* BaGa2B2O7 (space group R32): SevenNet-0+D3(BJ) (machine-learned potential) enthalpy of formation -2.4 eV atom⁻¹
* monoclinic BaYZn3Ag (space group #9): PET-OMat-S (machine-learned potential) enthalpy of formation -0.2 eV atom⁻¹
* trigonal Ti3Cu2Al3 (space group #156): HSE (remark: doubtful: it includes the strain energy of another functional's geometry) enthalpy of formation -0.2 eV atom⁻¹
* trigonal LaSc2NO2 (space group #164): MACE-MPA-0 (machine-learned potential) enthalpy of formation -2.7 eV atom⁻¹
* BaHgBiH (space group P4/nmm): LDA enthalpy of formation -0.6 eV atom⁻¹
* GaNbO4 (space group I-4m2): MACE-MPA-0+D3(BJ) (machine-learned potential) enthalpy of formation -2.4 eV atom⁻¹
* rhombohedral ZnMn2SnO6 (space group #146): HSE enthalpy of formation -1.7 eV atom⁻¹
* triclinic Pb3Sn3Se2S4 (space group #1): rVV10 enthalpy of formation -0.5 eV atom⁻¹
* hexagonal MgZr4InC2 (space group #187): HSE enthalpy of formation -0.7 eV atom⁻¹
* tetragonal V2MoRu (space group #123): MS-B86bl (remark: doubtful: it includes the strain energy of another functional's geometry) enthalpy of formation -0.3 eV atom⁻¹
* cubic W6RhNi (space group #200): GGA-PBEsol enthalpy of formation 0.1 eV atom⁻¹
* Ba3CaRu2O9 (space group P-3m1): HSE enthalpy of formation -2.0 eV atom⁻¹
* ScB2C2 (space group I4/mcm): LAK enthalpy of formation -0.4 eV atom⁻¹
* cubic TaRhCoCu (space group #216): GGA-PBEsol enthalpy of formation -0.3 eV atom⁻¹
* BaBeSiO4 (space group Cm): r²SCAN enthalpy of formation -3.2 eV atom⁻¹
* tetragonal Ca4AuCu (space group #97): GGA-PBEsol enthalpy of formation -0.3 eV atom⁻¹
* tetragonal BaLaNb2O6 (space group #123): optPBE-vdW enthalpy of formation -3.1 eV atom⁻¹
* hexagonal Ni2GeSb (space group #187): r2SCAN+rVV10 enthalpy of formation -0.2 eV atom⁻¹
* MgSO4 (space group Cmcm): LDA enthalpy of formation -2.3 eV atom⁻¹; vs measured: formation enthalpy = -1284.9 kJ/mol, or -2.2195 eV/atom (298 K)
* Mg2Y3In (space group P-3m1): LDA enthalpy of formation -0.3 eV atom⁻¹
* LaTiNi2 (space group Amm2): optB86b-vdW (remark: doubtful: it includes the strain energy of another functional's geometry) enthalpy of formation -0.2 eV atom⁻¹
* tetragonal Ti3CuRh2 (space group #123): LDA (remark: doubtful: it includes the strain energy of another functional's geometry) enthalpy of formation -0.5 eV atom⁻¹
* rhombohedral Sr2InRh3O8 (space group #160): mBEEF enthalpy of formation -1.7 eV atom⁻¹
* tetragonal HfTa2Mo3C6 (space group #123): HSE enthalpy of formation -0.3 eV atom⁻¹
* tetragonal Hf2Nb2CN3 (space group #99): GGA-PBEsol enthalpy of formation -1.4 eV atom⁻¹
* Ba2RuH6 (space group Fm-3m): RPA@r2SCAN enthalpy of formation -0.6 eV atom⁻¹
* orthorhombic Ag2ZnSiS2Se2 (space group #42): r2SCAN+SOC enthalpy of formation -0.5 eV atom⁻¹
* monoclinic Al4NPAs2 (space group #6): GGA-PBEsol enthalpy of formation -0.5 eV atom⁻¹
* tetragonal MgZr2Au (space group #99): PET-MAD-S 1.6 (machine-learned potential) enthalpy of formation -0.3 eV atom⁻¹
* rhombohedral Cd3MgS3Te (space group #160): GGA-PBEsol enthalpy of formation -0.7 eV atom⁻¹
* hexagonal MgScCu2 (space group #194): r²SCAN enthalpy of formation -0.2 eV atom⁻¹
* tetragonal W2Co6Al3Cu (space group #107): GGA-PBEsol enthalpy of formation -0.3 eV atom⁻¹